First-principles data

* CrHfAs in P-62m: PBEsol+DMFT maximum PM-phase persistent d-shell moment 0.484 Bohr magnetons, largest unscreened (instantaneous) d-shell local moment 2.006 Bohr magnetons, effective mass enhancement 1.421
* Ir2RhTe6 in C2/m: DFT (PBEsol) average volume per atom 23.5 Å³/atom
* Mo3Nb2Ta in Cmm2: r2SCAN+SOC (remark: doubtful: it includes the strain energy of another functional's geometry) formation energy -0.08 eV/atom
* RbTlO in C2/m, (110) surface, 10.6 Å film: DFT (PBEsol) specific surface energy 0.28 J/m²
* Na2HOBr in P21/m, neutral Na vacancy (4-fold site), 30-atom cell: DD-RSH-CAM computed largest energy gap near the Fermi level 4.158 eV, computed gap between the highest occupied and lowest unoccupied levels 2.270 eV, largest atomic spin magnetic moment 0.389 Bohr magnetons
* Cs2SrPb2Se4 in C2/m: BEEF-vdW hole effective mass (harmonic mean over directions) 1.068 m_0
* TiVW4N6 in Pm, S substituting for N (site 4 of 6), 1 in 12: HSEsol mean density of states in a window of roughly ±0.4 eV centred on EF 0.348 states/eV per atom
* GaCoZr4 in P4/mcc: DFT (PBEsol) average volume per atom 18.8 Å³/atom
* Mn5Fe3 in Cmmm: HSEsol (remark: doubtful: the result may owe much to the strain of another method's geometry) largest atomic spin magnetic moment 3.759 Bohr magnetons
* Zn3Cd3S4Te2 in Cm, neutral antisite tellurium on the zinc sublattice (site 1 of 3), 36 atoms per supercell, pure elements as reference: DFT (LDA) (remark: doubtful: it includes the strain energy of another functional's geometry) formation energy E_f 2.14 eV
* ScZr5Zn4 in P4/mmm, Ga substituting for Zn (site 1 of 2), 1 in 16: GAM (remark: doubtful: it includes the strain energy of another functional's geometry) substitution energy -0.88 eV
* Ca4Al6O13 in I-43m, In substituting for Ca, 1 in 8: mTASK cell spin magnetic moment 1 Bohr magnetons, largest atomic spin magnetic moment 0.349 Bohr magnetons